Simulation summary

| Formula | Space group | Case | Theory | Remark | Result |
|---|---|---|---|---|---|
| TiO$_2$ (amorphous) | - | reaction Ti-O + CH3OH → Ti-OCH3 + H-O of one molecule with one Ti-O bond, at one 1.96 Å bond picked as typical, with the attacked Ti bonded to 6 O, and the leaving O to 3 Ti at angles of 99° and 102° to the bond | transition-state theory on r2SCAN+rVV10 | not checked against measurements; a learned potential made the glass; other bonds change too; may be several orders of magnitude too high; the search is unsure in glasses with a metal; rough, as the saddle's unstable mode wasn't resolved; the attacked bond doesn't fully break; no tunnelling or back reaction | log10 per-bond rate (s⁻¹, equilibrated with 1 bar of gas, 25 °C) -62.1 |
| amorphous InGaZnO_x (In/Ga/Zn molar ratio 2/3/1) | - | O atom (neighbours Ga at 1.89 Å (which has 4 O), Zn at 1.98 Å (4 O), In at 2.13 Å (4 O), Ga at 2.18 Å (5 O); 3.51 Å from the defect) at an O vacancy holding one H (charge 0; as H on metal; the missing O was bonded to 2 In and 2 Ga; nearest metals Ga at 2.0 Å, In at 2.1 Å, Ga at 2.2 Å, In at 2.2 Å and Zn at 3.4 Å) | LAK on r2SCAN geometries | a learned potential made the glass; it may ionize in a larger cell; this form is never the stable one in HSE06 | site-projected s spin magnetisation (PAW sphere) 0.009 electrons; p component of the local spin magnetization in the PAW sphere 0.049 electrons |
| association complex formed by PtCl2(CO)2 and In(CH3)3 in the gas phase before they exchange ligands to yield Pt(CH3)Cl(CO)2 and In(CH3)2Cl | - | in the singlet electronic state | r2SCAN-D4//ωB97X-D3(BJ) | not checked against measurements | H(298 K) − ΣH(free reactants, 298 K) -32.2 kJ/mol |
| fourth transition state in the aqueous cleavage of the Si-N bond of SiF2-NH in the ring SiF2NH(SiH2NH)3 (a cluster model of silicon nitride) by HF2⁻ | - | 3 further explicit waters, etchant at 1 mol/L, associative path; at this point: Si-N breaks and H transfer | B3LYP-D4/C-PCM | - | Si–N(leaving group) distance 2.682 Å; imaginary frequency magnitude 95 1/cm |
| Ga vacancy near the interface of coherently strained Al$_{0.25}$Ga$_{0.75}$N on GaN(0001) | - | 1.0 Å into the Al0.25Ga0.75N from interface 2, the N face, (000-1), of GaN against Al0.25Ga0.75N, at a site bonded to 4 N | TASK | one site in one model; one charge is only metastable; a broken-symmetry spin state; the same calculation in HSE06 missed its lab check | ε(+1/0) − E$_{VBM}$, GaN -0.01 eV |
| amorphous InGaZnO_x (In/Ga/Zn molar ratio 3/2/1) | - | O atom (bonded to 2 In and 2 Zn; 3.49 Å from the defect) at an O vacancy (charge 0; the missing O was bonded to 1 In, 1 Ga and 1 Zn; nearest metals Zn at 1.5 Å, Ga at 1.7 Å, In at 2.5 Å, In at 3.1 Å and Ga at 3.4 Å) | HSE06 on r2SCAN geometries | such values missed their lab check; a learned potential made the glass | ¹⁷O quadrupole coupling C_Q (eQV_zz/h) 2.58 MHz |
| C_i near the a-Al$_2$O$_3$/a-InGa$_3$Zn$_2$O$_8$ interface | - | 0.8 Å into the amorphous InGa3Zn2O8 from interface 2, bonded to 1 Ga + 2 O at charge +2, bonded to 1 Ga + 1 In + 1 O at charge 0 | DFT-HSE06 | one site in one model; one charge is only metastable; includes a wider rearrangement of the stack; this method missed its lab check; includes rebonding | charge transition level above the a-InGa$_3$Zn$_2$O$_8$ VBM for +1 → +2, at the fixed geometry of the initial charge state 1.29 eV; Franck-Condon shift in the final state of the +1 → +2 charge transition 2.82 eV; 1D configuration coordinate offset ΔQ, charge states +2/+1 18.2 amu^½ Å |
| RhSi | Pnma, orthorhombic | Cl$_\text{i}$ diffusion, at rest Cl takes a site of Si and pushes that atom out, in the fastest direction, along [010], under 1 bar each of HCl and H2, as if the solution stayed dilute and no compound formed | RPBE + harmonic transition-state theory on rescaled r2SCAN geometries and vibrations | not checked against measurements; the small cell strains the saddle, raising its energy; one hop wasn't confirmed by a DFT saddle, so a barrier may be higher | common logarithm of the permeability coefficient in atoms per metre per second at 100 °C -78.4; common logarithm of the permeability coefficient in atoms per metre per second at 400 °C -35.8; common logarithm of the permeability coefficient in atoms per metre per second at 800 °C -15.9 |
| Ta | P4$_2$/mnm, tetragonal | Cr$_\text{i}$ diffusion | RPBE on r2SCAN geometries | not checked against measurements | dissolution energy of Cr at the rate-limiting saddle point (reference: bulk chromium) 3.61 eV |
| HfO2 | Pca21 | F on O's site next to Y on Hf's site, charge +1, spin 1/2, on the O site with 3 Hf at a mean 2.10 Å, about C1 symmetry, nucleus: Hf with 7 O at 2.04 to 2.22 Å, 2.17 Å from the atom with the most spin | PBEsol on HSE06 geometries | the electron may be partly the host's own; the isotropic part lacks core polarization | ¹⁷⁷Hf Fermi contact hyperfine interaction -14.7 MHz; dipolar ¹⁷⁷Hf hyperfine coupling constant T (A∥ = a$_{iso}$ + 2T) 0.42 MHz |
| otherwise hydrogen-covered silicon (110) surface | - | reaction CH3* + H* → CH4(g) (recombinative desorption) at two top atoms that face each other across a trough (Si-CH3 and Si-H), 1.25 nm² cell | transition-state theory on RPBE//r2SCAN+rVV10 | r2SCAN+rVV10 missed its lab check on barriers | log10 k$_{IS}$→TS (k in s⁻¹, IS = start of the path) at 400 °C -7.1; log10 k$_{IS}$→TS (k in s⁻¹, IS = start of the path) at 600 °C -2.4; log10 k$_{IS}$→TS (k in s⁻¹, IS = start of the path) at 800 °C 0.5; log10 k$_{IS}$→TS (k in s⁻¹, IS = start of the path) at 1000 °C 2.6 |
| scission of the Si-N bond of Si(NH$_2$)$_3$-NH$_2$ (a Si3N4 model cluster) by HF$_2$⁻ in aqueous solution | - | 4 further explicit waters, etchant at 1 mol/L, an alternative to the lowest path found, associative path | ωB97M-V/SMD//B3LYP-D4 | this method missed its lab check; ωB97M-V's Si-N barriers are far below those from measured etch rates | Gibbs free energy barrier at 25 °C (largest rise from the reactants or any preceding minimum) 32.1 kJ/mol |
| Ge$_4$SeS$_3$ | P-1, triclinic | Si incorporated on the Se sublattice (Si$_\text{Se}$), an ordered alloy | DD-RSH-CAM | not converged with the cell's size; a charge may not be stable | ZPL of the conduction-band-to-defect transition (initial charge state -1) 0.89 eV; relaxation energy E$_{rel}$ (electron capture, initial charge -1) 0.24 eV; mean phonon energy ħω for electron capture at q = -1 27 meV; S (Huang–Rhys, lower bound) for e⁻ capture at q = -1 8.7; classical energy barrier to non-radiative electron capture by the defect in charge state -1 0.45 eV; PL peak position for radiative electron capture by the -1 charge state 0.65 eV |
| m-ZrO$_2$ | - | Tc incorporated on the Zr sublattice (Tc$_\text{Zr}$), charge +2, spin 1/2, about C1 symmetry, nucleus: O with 1 Tc at 1.86 Å and 2 Zr at 2.26 to 2.29 Å, 1.86 Å from the atom with the most spin | DFT-HSE06 | - | isotropic hyperfine interaction with the oxygen-17 nucleus -3.71 MHz; uniaxial hyperfine constant b of the oxygen-17 nucleus (A∥ = a + 2b) -13.5 MHz; ¹⁷O quadrupolar coupling constant C$_Q$ -5.18 MHz; asymmetry parameter η 0.37; Voronoi atomic spin population ρ 0.059 electrons; l = 0 projected spin population in the atom's PAW sphere 0.001 electrons |
| oxidation of the Si-H bond in the SiGe cluster model SiH(GeH$_3$)$_2$-H by aqueous peracetic acid | - | 3 further explicit waters, etchant at 1 mol/L, one-step oxidation | B3LYP-D4/C-PCM | this method missed its lab check | Gibbs free energy increase at 25 °C between the two points that define the ωB97M-V barrier 120.8 kJ/mol |
| adsorbed cyclo[C(CH$_2$CH$_3$)(SiI$_3$)CHCHCHCH] on Ni–Si-terminated NiSi(010) (lattice setting b < a < c) | - | - | RPBE//rev-vdW-DF2 | the same calculation in rev-vdW-DF2 missed its lab check; may include a sideways shift of the top layer, which this method favours | adsorbate binding energy (negative = attractive) -0.37 eV; formation energy referenced to gas-phase CH$_4$, SiH$_4$, HI and H$_2$ 6.19 eV |
| amorphous InGaZnO_x (In/Ga/Zn molar ratio 4/1/1) | - | In atom (bonded to 5 O; 3.17 Å from the defect) at an O vacancy holding two H (charge 0; as two H on metals; the missing O was bonded to 4 In; nearest metals In at 2.1 Å, In at 2.2 Å, In at 2.3 Å, In at 2.4 Å and Ga at 3.2 Å) | HSE06 on r2SCAN geometries | such values missed their lab check, which had only other elements; a learned potential made the glass | ¹¹⁵In quadrupolar coupling constant C_Q 223 MHz |
| O atom in an interstitial position near the boundary between orthorhombic Hf$_{0.5}$Zr$_{0.5}$O$_2$(100) and amorphous SiO$_2$ | - | 4.4 Å into the amorphous SiO2 from interface 1, bonded to 2 Si at charge 0, bonded to 2 Si at charge -2, Fermi level at the VBM of orthorhombic Hf0.5Zr0.5O2, against O2 molecules | DFT-r2SCAN | one site in one model; the defect moves or rebonds away from this site; not checked against measurements | formation energy (q = 0) 1.04 eV; formation energy (q = -1) 3.12 eV |
| Si-O hydrolysis of SiF$_3$-OAl(OH)$_2$(H$_2$O)(aq) by H2O (Al silicate cluster) | - | 3 further explicit waters, in pure water, associative path | LC-ωPBE-D3(BJ)/SMD//B3LYP-D4 | this method missed its lab check; includes the metal's uptake of water; the metal may hold too few waters; forms with a further bridge, which can be much lower, were left out | relative free energy of the product complex (PC) at 25 °C, with the sum of the isolated reactants set to zero 3.9 kJ/mol |
| an O vacancy near the interface of amorphous HfO2 on amorphous Al2O3 | - | 0.1 Å into the amorphous Al2O3 from interface 1, at a site bonded to 1 Al + 2 Hf | HISS | one site in one model; the glass itself may hold the carrier; the same calculation in HSE06 missed its lab check | ε(-1/-2) − E$_{VBM}$, a-HfO$_2$ 6.28 eV |
| bare InP(110) | - | C atom (in C2H6In; bonded to 3 H and In; C-In 2.23 Å) of reacted InMe3 (split into C2H6In (on In and P) and CH3 (on P)), coverage 0.68 per nm² | r2SCAN on r2SCAN+rVV10 geometries | other products may be lower | ground-state Bader charge of C -0.34 e; final-state Bader charge of C, including the core-hole charge -1.22 e; increase in the adsorbate's Bader electron population with the core hole (an overestimate of the charge transfer) 0.33 |
| TaC | Fm-3m, cubic | Rh$_\text{i}$ diffusion | DFT-r2SCAN | not checked against measurements | 3D migration barrier 1.72 eV; dissolution energy of Rh at the rate-limiting saddle point (reference: bulk rhodium) 9.82 eV |
| bilayer of MoSiGeN4 (N-Si-N-Mo-N-Ge-N from the bottom) on WSi2N4 in AbBcBbA CaAbAaC stacking | - | sites lettered from the bottom, anions in capitals, strained to a common lattice | r2SCAN+rVV10 | not checked against measurements | E$_v$(Γ) vs. top-surface vacuum level -5.842 eV; projected weight of the highest-energy valence band state on layer 1 from the bottom 83 %; projected weight of the highest-energy valence band state on layer 2 from the bottom 17 %; energy of the conduction band bottom at K with the top-side vacuum level set to zero -4.267 eV; CBM weight on layer 1 from the bottom 0.00 %; CBM weight on layer 2 from the bottom 100 % |
| CH$_2$* on p-cymene-precovered Ru(0001) (0.6 cymene/nm²) | - | 1.59 nm² cell, cymene: p-cymene | RPBE//rev-vdW-DF2 | the same calculation in rev-vdW-DF2 missed its lab check on clean surfaces; the clean surface's cell may differ in width | ΔΔE_ads vs. clean surface (positive = weaker binding) 0.08 eV |
| a-InZnO (In:Zn = 5:1) | - | O atom (bonded to 3 In; 2.37 Å from the defect) at an O vacancy holding two H (charge +2; as one H on metal and a hydroxyl; the missing O was bonded to 3 In; nearest metals In at 1.9 Å, In at 2.2 Å, In at 2.7 Å, In at 3.1 Å and In at 3.3 Å) | DFT-r2SCAN | such values missed their lab check; a learned potential made the glass | ¹⁷O quadrupole coupling C_Q (eQV_zz/h) 4.46 MHz; electric field gradient asymmetry parameter 0.67 |
| N2H4 adsorbed on Rh(111) precovered with 1.3 (Cp) per nm² | - | 1.57 nm² cell | rev-vdW-DF2 | - | q$_{ads}$ (Bader) 0.22 e; adsorbate-induced work function change -0.72 eV; largest harmonic frequency of the adsorbed species 3361 1/cm |
| 4H-SiC | P6$_3$mc, hexagonal | Mg–N complex (Mg$_\text{Si}$–N$_\text{C}$), 4H polytype, charge -1, on the Si site with 4 C at 1.88 to 1.89 Å and the C site with 4 Si at 1.88 to 1.90 Å | DFT-r2SCAN | such values missed their lab check; the frozen core may make Si's shifts 10 to 20% too large | average change in silicon 2p binding energy from its perfect-crystal value for 3 atoms 2.3 Å from the defect center (initial-state approximation) 0.17 eV; average change in silicon 2p binding energy from its perfect-crystal value for 3 atoms 3.3 Å from the defect center (initial-state approximation) -0.62 eV; average change in silicon 2p binding energy from its perfect-crystal value for 2 atoms 4.0 Å from the defect center (initial-state approximation) -0.64 eV |
| HfZrO4 | Cmmm | Cu on Zr's site | DFT-HSE06 | this method missed its lab check on levels | PL FWHM (300 K, electron capture, initial charge -1) 0.69 eV |
| cubic AlAs | - | Be incorporated on the Al sublattice (Be$_\text{Al}$), charge -1, atom: Al with 4 As at 2.45 to 2.48 Å, 4.0 Å from the defect | DFT-r2SCAN | - | ground-state Bader charge of Al 1.98 e; Bader charge difference Δq of Al (defective minus pristine crystal) -0.01 e |
| wurtzite GaN | P63mc | Mn on Ga's site next to O on N's site, charge +1, spin 2, about Cs symmetry, nucleus: Mn with 3 N at 1.93 to 1.94 Å and 1 O at 2.15 Å, part of the defect and with the most spin | r2SCAN on HSE06 geometries | transition-metal guests' couplings missed their lab check; the orbital term is left out, and may be large | isotropic hyperfine constant a of ⁵⁵Mn -39.4 MHz; ⁵⁵Mn anisotropic hyperfine coupling b (A∥ = a + 2b) 20.9 MHz |
| the transition state of the gas-phase protolysis Ir(hfac)(CO)2 + HI → IrI(CO)2 + Hhfac | - | singlet path, step 1 of 2; Hhfac: hexafluoroacetylacetone (enol), hfac: hexafluoroacetylacetonate | ωB97X-D3(BJ) | - | scissile Ir–O bond distance 2.06 Å; Mayer bond order of the Ir–O bond broken in the reaction 0.75; scissile H–I bond distance 1.88 Å; Mayer bond order of the H–I bond broken in the reaction 0.55; d(Ir–I) for the bond formed by the reaction 2.93 Å; Ir-I Mayer bond order (bond formed by the reaction) 0.43 |
| wurtzite AlN | P6$_3$mc, hexagonal | B–Hf complex (B$_\text{Al}$–Hf$_\text{Al}$), charge 0, spin 1/2, about C1 symmetry, nucleus: B with 4 N at 1.58 to 1.71 Å, part of the defect, 3.16 Å from the atom with the most spin | r2SCAN on HSE06 geometries | in a test radical the isotropic part was over 25% off the all-electron value | isotropic ¹¹B hyperfine coupling constant 61.9 MHz; dipolar hyperfine coupling T of ¹¹B (A∥ = a$_{iso}$ + 2T) 3.03 MHz |